First-principles data

Q: What does PW91 give for a (112̄0)-oriented surface of rhombohedral TaGe₂Sb (#160) (7.3 Å film)?
A: The electronic density of states near the Fermi level (within about 0.2 eV) is 0.429 states/eV per atom.